First-principles data

Calculations on trifluoroacetylacetone (enol) adsorbed on bare cubic TaN(100), distorted (molecular adsorption, coverage 0.65 nm⁻²) with r2SCAN+rVV10 (remark: the thin slab distorts; the surface is metastable, as it has a lower form) yield a shortest C(adsorbate)-Ta(surface) bond length of 2.33 angstrom, a shortest O(adsorbate)-Ta(surface) bond length of 2.09 angstrom, a largest C-O bond length change upon adsorption of 0.192 angstrom, a largest change in carbon-carbon bond length on adsorption of 0.140 angstrom and a largest O-H bond length change upon adsorption of -0.048 angstrom.